Simulation summary

compound; space group; case; functional; theoretical energy gap [eV]; experiment
ordered Hf0.75Zr0.25O2; #121; -; HSE06@PBE; 6.40; -
cubic perovskite barium titanate; -; (001) in-plane biaxial strain of +1%; HSE03; 2.74; unstrained BaTiO3 (Pm-3m): band gap = 3.41 eV (thermal gap from high-temperature equilibrium conductivity (above 600 C), conductivity minimum vs PO2)
SrCaCd4Bi4; #10; -; DFT-PBEsol; 0.00; -
MoGeSi; #107; +2.4% biaxial strain parallel to (001), zero out-of-plane strain; DFT (LDA); 0.00; -